Computed values

[r2SCAN meta-GGA] C-type Y₂O₃, point defect Cu_Y, global-minimum configuration found for each charge state (remark: the supercell may bias an open shell's anisotropy; not checked against measurements): P_min (q = -1, EF at VBM), lowest principal value of the elastic dipole tensor Pij (P > 0 for expansion) = -7.9 eV, intermediate principal component of the defect elastic dipole in charge state -1, Fermi energy at the valence-band maximum, positive for a defect that expands the host = -1.9 eV, elastic dipole tensor, max. principal value (q = -1, EF at VBM, > 0 for expansion) = 1.2 eV
[r2SCAN meta-GGA] glassy Ga₂O₃, Ga atom (bonded to 4 O; to 5 O without the defect; 2.17 Å from the defect) at an O vacancy holding one H (charge +1; as H on metal; the missing O was bonded to 3 Ga; nearest metals Ga at 1.9 Å, Ga at 2.2 Å, Ga at 2.3 Å, Ga at 3.3 Å and Ga at 3.7 Å) (remark: such values missed their lab check; a learned potential made the glass): ⁷¹Ga quadrupolar coupling constant C_Q = 23.3 MHz, quadrupolar asymmetry = 0.43
[r2SCAN on HSE06 geometries] 3C-SiC, point defect Hᵢ, 3C polytype, charge 0, spin 1/2, about Cs symmetry, nucleus: C with 4 Si at 1.87 to 1.89 Å, 4.42 Å from the atom with the most spin, mean of 3 alike (remark: this charge is never the stable one; the cell is far too small for this state; in a test radical the isotropic part was over 25% off the all-electron value): isotropic ¹³C hyperfine coupling constant = 30.7 MHz, dipolar ¹³C hyperfine coupling constant T (A∥ = a_iso + 2T) = 0.32 MHz
[r2SCAN meta-GGA] magnesium-doped tetragonal ZrO₂ (space group P42/nmc) with Mg on 6.25% of its cation sites and compensating vacancies on 3.12% of its O sites, εxx = εyy = 0% referred to the polar phase's (001) plane, this phase's own lowest-energy orientation, one SQS realization, Zr₃₀Mg₂O₆₂ (remark: not checked against measurements; the tetragonal cell is distorted, and is tetragonal only on average): ε∞ (mean) = 4.89
[DD-PBE0 on HSE06 geometries] theta-Al₂O₃, point defect V_Al, charge +1, spin 1, on the Al site with 4 O at a mean 1.77 Å, about C1 symmetry, nucleus: O with 3 Al at 1.76 to 1.84 Å, 7.72 Å from the atom with the most spin (remark: the state is in doubt): isotropic hyperfine parameter a for ¹⁷O = -2.88 MHz, anisotropic ¹⁷O hyperfine coupling constant b (A∥ = a + 2b) = -1.80 MHz, ¹⁷O NQCC = 4.17 MHz, site spin magnetisation (Voronoi-cell integration) = 0.017 electrons
[r2SCAN+rVV10] SiOCN (amorphous, 11 at% H, model formula Si₄₀O₄₀N₁₈C₁₀H₁₄), one triplet O2 molecule, at one cell's bottleneck, in a ring of 8 Si, 1 C, 2 N and 5 O atoms, centred 2.12 Å from the nearest atom of the undisturbed glass, closest contact O to H 2.27 Å, at the transition state (remark: the glass is a bond-switching model; the search can miss sites where the gas takes an electron or reacts): Bader charge q_mol of the molecule = -0.04 e, proportion of the isolated molecule's spin that remains localised on it = 0.99, bond length of the molecule = 1.224 Å, Δr_max of the host atoms = 0.19 Å, host strain energy = 0.06 eV
[CCSD(T)//ωB97X-D3(BJ)] dissociative electron capture by gaseous SnCl₂I to give SnCl₂ + I⁻ (remark: not checked against measurements): 0 K thermochemical threshold energy = -2.26 eV
[r2SCAN meta-GGA] amorphous In-Ga-Zn oxide (In:Ga:Zn = 2:1:2), O atom (bonded to 1 In and 2 Ga; 3.79 Å from the defect) at interstitial H (charge -1; as H on metal; nearest metals Zn at 1.7 Å, Zn at 1.7 Å, In at 2.7 Å, In at 3.2 Å and Zn at 3.4 Å) (remark: not checked against measurements; a learned potential made the glass; usually not the lowest form at this charge; without the cell's charged background, about 0.2 eV higher per unit of positive charge; with the core hole its sign may differ): initial-state oxygen 1s core-electron binding energy minus its mean value in the film without defects = 0.34 eV, initial-state chemical shift of the O 1s XPS binding energy from the same atom's defect-free value = -0.05 eV
[harmonic transition-state theory on rev-vdW-DF2] surface reaction chain-C6(ads) → CCCCC(ads) + C(ads) on Rh(111), chain-C6: a chain of bare carbon atoms (remark: this method missed its lab check on barriers): base-10 logarithm of the forward reaction rate constant in s⁻¹ at 200 °C = -0.3, base-10 logarithm of the forward reaction rate constant in s⁻¹ at 300 °C = 1.9, base-10 logarithm of the forward reaction rate constant in s⁻¹ at 400 °C = 3.4, log₁₀(k_−1/s⁻¹), reverse step, per site with θ = 1 for each reacting adsorbate, T = 300 °C = 0.6
[DD-r2SCAN] diamond cubic Si, point defect Bi_Si, global-minimum configuration found for each charge state: ε(+1/0) − Ev = 1.04 eV, pressure derivative of the (+1/0) level position above the valence-band maximum = -12 meV/GPa, pressure coefficient of the (+1/0) transition level relative to the conduction band, as depth below the CBM = -5 meV/GPa [measured: Si (Fd-3m): defect level below the conduction band = 0.069 eV (for Bi, donor, ground state)]
[B2GP-PLYP-D3(BJ)//ωB97X-D3(BJ)] the gas-phase dissociative electron attachment e⁻ + SiF(NMe2)3 → Si(NMe2)3 + F⁻ (remark: not checked against measurements): 0 K thermochemical threshold energy = 3.61 eV
[RPBE//rev-vdW-DF2] reaction HCHO* → CH₂* + O* on Ru/Si-terminated CsCl-type RuSi(110) (remark: not checked against measurements): ΔEr (each adsorbed species calculated separately) = 0.07 eV
[rev-vdW-DF2//r2SCAN+rVV10] amorphous HfO₂ with 6.7 OH/nm², reaction [C5H7O2]* + Ru(EtCp)2 → EtCp* + [C5H7O2]Ru(EtCp)* (Ru(EtCp)2 = bis(ethylcyclopentadienyl)ruthenium) at a full inhibitor layer of acetylacetone (enol) (bound by Hacac + OH* → C5H7O2* + H2O; 3.3 per nm²), less one molecule per cell,, 1.19 nm² periodic slab model (remark: not checked against measurements; from a constrained structure, not a true saddle; one patch of a glass that a learned potential made): transition-state energy relative to the separated reactants = 4.35 eV
[PBEsol + Boltzmann transport with a constant mean free path] Rh₂Ge in Pnma, r²SCAN meta-GGA geometry, axes labelled c, a, b from longest to shortest (remark: the same calculation in r2SCAN missed its lab check): ordinary Hall coefficient R0 at 295 K in a weak field parallel to a (negative for electron-like carriers) = 1.51 ×10⁻¹⁰ m³/C, ordinary Hall effect (OHE) coefficient in a weak b-axis magnetic field at 295 K (negative for electrons) = -1.18 ×10⁻¹⁰ m³/C, weak-field ordinary Hall constant at 295 K for a c-axis field (positive if hole-like) = -3.83 ×10⁻¹⁰ m³/C, directional mean of the ordinary Hall coefficient for ωcτ ≪ 1 at 295 K (RH < 0 for electrons) = -1.16 ×10⁻¹⁰ m³/C
[rev-vdW-DF2] reaction Ir(EtCp)(CO)2* → Ir(EtCp)(CO)* + CO* on Ir(111) (remark: this method puts whole depositions too far uphill): ΔEr (each adsorbed species calculated separately) = -0.57 eV
[r2SCAN+rVV10] amorphous SiO_x network with stoichiometry x = 1.75 (represented by Si₄₀O₇₀), one H2O molecule, at the migration bottleneck of one glass model, inside a ring with 7 Si and 5 O members, centred 1.97 Å from the nearest atom before gas insertion, tightest contact 2.16 Å from guest H to host O (remark: not checked against measurements; the glass is a bond-switching model): ETS − E_gas for permeation (TS: highest point of the easiest path through the glass, gas: free-gas reference state) = 0.50 eV, migration energy Em (deepest site to the peak of the lowest-barrier path across the glass) = 1.20 eV, zero-point energy correction to the permeation barrier = 0.11 eV
[r2SCAN on r2SCAN+rVV10 geometries] pristine (010) facet of Pnma NiSi (smallest lattice constant b), O atom (in OS; bonded to S, and to Si of the surface) of reacted SOCl2 (split into OS (on Ni and Si) and 2 × Cl (on Si)), coverage 0.89 × 10¹⁴ cm⁻² (remark: the thin slab distorts; the surface is metastable, as it has a lower form; other products may be lower): Bader atomic charge q(O) in the electronic ground state = -1.32 e, QTAIM charge of O in the presence of the core hole, including the hole's charge = -0.84 e, ΔN_Bader of the adsorbate (core-hole state minus ground state, overestimates charge transfer) = 0.71
[a mean-field microkinetic model on rev-vdW-DF2 (worse than guessing on published processes)] thermal ALD of Mo3Si on Si-terminated Mo3Si(110) from Mo(CO)6, then SiH2I2, doses: 10 Pa for 2 s then 100 Pa for 10 s, with 5 s purges (remark: this model missed its lab check; growth from the precursor alone may be false; the model has no sink for the precursor's carbon, so any that stays limits growth; no growth of Mo3Si; that may be false, as this functional puts deposition too far uphill): net Mo deposition per ALD cycle at 100 °C = 0.00 atoms/nm², net Si deposition per ALD cycle at 100 °C = 0.00 atoms/nm², net Mo deposition per ALD cycle at 200 °C = 0.00 atoms/nm², net Si deposition per ALD cycle at 200 °C = 0.00 atoms/nm², net Mo deposition per ALD cycle at 300 °C = 0.0050 atoms/nm², net Si deposition per ALD cycle at 300 °C = 0.010 atoms/nm²
[HSE06 on r2SCAN geometries] InGaZnO₄ (amorphous, low density, 5.53 g/cm³), In atom (bonded to 6 O at 2.10 to 2.38 Å), no defects, quench #1 (remark: such values missed their lab check, which had only other elements; a learned potential made the glass): quadrupole coupling constant C_Q of ¹¹⁵In = -170 MHz
[r2SCAN meta-GGA] amorphous indium gallium zinc oxide with an atomic ratio of In:Ga:Zn = 1:1:4, Zn atom (bonded to 5 O; 3.31 Å from the defect) at an O vacancy holding one H (charge +1; as H on metal; the missing O was bonded to 1 In, 1 Ga and 2 Zn; nearest metals Ga at 1.9 Å, Zn at 2.0 Å, In at 2.5 Å, Zn at 2.6 Å and Zn at 3.3 Å) (remark: such values missed their lab check; a learned potential made the glass): ⁶⁷Zn C_Q = 26.0 MHz, quadrupolar asymmetry = 0.88
[r2SCAN with HSE06 band edges] zinc-blende Ge₀.₅Si₀.₅, point defect Pb_Si, using elemental reference phases for the atomic chemical potentials (remark: not checked against measurements): E_form (EF at midgap) = 1.06 eV, most stable charge state with the Fermi level at midgap = 0.00 e
[r2SCAN-D4//ωB97X-D3(BJ)] prereaction complex for gas-phase formation of Pt(C₂H₅)Cl₂I(CO)₂ from PtCl₂(CO)₂ and CH₃CH₂I by oxidative addition (OA), singlet state (remark: not checked against measurements): relative enthalpy at 298 K (vs. separated reactants) = -23.4 kJ/mol
[GGA-PBEsol] Co in P6₃/mmc, cleavage along a (0001) plane doped with Be at Co sites, 1 Be per 4 primitive in-plane unit cells (planar density 4.78 × 10¹⁴ cm⁻²), electrically neutral cell, fracture plane between layers initially 1.98 Å apart: decohesion energy without relaxation at a separation of 0.25 Å beyond the equilibrium interplanar spacing = 0.412 J/m^2, decohesion energy without relaxation at a separation of 0.45 Å beyond the equilibrium interplanar spacing = 1.049 J/m^2, decohesion energy without relaxation at a separation of 0.55 Å beyond the equilibrium interplanar spacing = 1.403 J/m^2, decohesion energy without relaxation at a separation of 0.65 Å beyond the equilibrium interplanar spacing = 1.754 J/m^2, decohesion energy without relaxation at a separation of 0.9 Å beyond the equilibrium interplanar spacing = 2.571 J/m^2, decohesion energy without relaxation at a separation of 1.4 Å beyond the equilibrium interplanar spacing = 3.762 J/m^2
[r2SCAN meta-GGA] an SnS-type monolayer of SnSe, at +4% strain along the armchair axis with the other axis held, in a form with no polar shift, on the polar form's lattice (remark: not checked against measurements): E_tot w.r.t. the polar form = 292.13 meV per 4-atom cell
[r2SCAN+rVV10//rev-vdW-DF2] reaction Mo(N(CH3)2)3(NH2)* → Mo(N(CH3)2)2(NH2)* + N(CH3)2* on Mo/N-terminated β-Mo2N(001) (remark: this method puts whole depositions too far uphill): ΔEr (each adsorbed species calculated separately) = -0.10 eV
[harmonic transition-state theory on optB88-vdW//rev-vdW-DF2] bond scission of adsorbed RuO(OH) that gives RuO* and OH* on the Al-terminated (100) surface of RuAl (remark: the same calculation in rev-vdW-DF2 missed its lab check on barriers): base-10 logarithm of the forward reaction rate constant in s⁻¹ at 200 °C = 7.1, base-10 logarithm of the forward reaction rate constant in s⁻¹ at 300 °C = 8.0, base-10 logarithm of the forward reaction rate constant in s⁻¹ at 400 °C = 8.7, log₁₀(k_−1/s⁻¹), reverse step, per site with θ = 1 for each reacting adsorbate, T = 300 °C = 8.2
[r2SCAN meta-GGA] amorphous indium zinc oxide with an atomic In:Zn ratio of 5:1, 60 In atoms, no defects, quench #1 (remark: not checked against measurements; a learned potential made the glass): σ of the initial-state In 1s CLS over atoms = 0.28 eV, most negative In 1s core-level binding-energy shift from the average (initial-state approximation) = -0.63 eV, highest In 1s binding energy shift from the atoms' average in the initial-state approximation = 0.72 eV
[r2SCAN ΔSCF on r2SCAN+rVV10 geometries] adsorbate-free Ru (0001) facet, C atom (bonded to 3 H and Si; one of 2 alike) of intact adsorbed SiMe2(NMe2)2, coverage 0.99 × 10¹⁴ cm⁻² (remark: its lab check passed, but had no case like this; the hole is probably overscreened in this small cell): Fermi-referenced C 1s XPS binding energy calibrated to a single measured peak = 284.51 eV
[LAK on r2SCAN geometries] amorphous In-Ga-Zn oxide (In:Ga:Zn = 1:3:2), O atom (bonded to 1 In, 1 Ga and 1 Zn; 3.02 Å from the defect) at an O vacancy (charge 0; the missing O was bonded to 1 In, 1 Ga and 2 Zn; nearest metals Ga at 1.4 Å, Zn at 1.4 Å, In at 2.5 Å, Zn at 2.7 Å and Zn at 3.4 Å) (remark: such values missed their lab check; a learned potential made the glass): ¹⁷O QCC (C_Q) = 4.74 MHz
[RPBE ΔSCF on r2SCAN+rVV10 geometries] 0.5 ML O(3-fold hollow)/Mo(110)-(2×1), surface Mo atom (bonded to O, H and 10 Mo; 1.2 Å below the adsorbate-free surface's top heavy atom; one of 2 alike) beside reacted SiH3(NiPr2) (split into C6H16NSi (on O) and H (on Mo)), coverage 0.89 × 10¹⁴ cm⁻² (remark: its lab check passed, but had no case like this; other products may be lower): Fermi-referenced Mo 3d5/2 XPS binding energy calibrated to a single measured peak = 227.99 eV, ΔBE(Mo 3d5/2) vs. the substrate peak = 0.09 eV
[r2SCAN+rVV10//rev-vdW-DF2] scission of surface-bound CCN into surface-bound CN and a carbon adatom on the Al/Co termination of CoAl(110) (remark: the same calculation in rev-vdW-DF2 missed its lab check; the slab's lower magnetic state isn't used): energy barrier for the surface reaction from the adsorbed initial state = 1.13 eV
[r2SCAN molecular dynamics] SiO2, recoiling Si atom, α-quartz structure, bonded to 4 O, 180-atom cell at 0 K, kicked along [-0.76 1 -0.24 0.7], 9° from pointing at a bonded neighbour, on a line that passes 0.2 Å from the O atom 1.6 Å ahead (remark: this method missed its lab check in oxides; from the kinematics of one head-on collision with a free atom): kinematic threshold energy Eth of incident H ions for any lasting lattice damage = 212 eV, kinematic threshold energy Eth of incident He ions for any lasting lattice damage = 65.0 eV, kinematic threshold energy Eth of incident B ions for any lasting lattice damage = 35.4 eV, kinematic threshold energy Eth of incident F ions for any lasting lattice damage = 29.5 eV, kinematic threshold energy Eth of incident Ar ions for any lasting lattice damage = 29.3 eV, kinematic threshold energy Eth of incident As ions for any lasting lattice damage = 35.8 eV